monoclinic As2Se3 in C2/m, Co at an interstitial site (Co_i) by r2SCAN+rVV10 (remark: this charge state isn't settled) -> Bader charge of the Co atom in charge state +2 0.57 e, Bader charge of the Co atom in charge state -1 0.48 e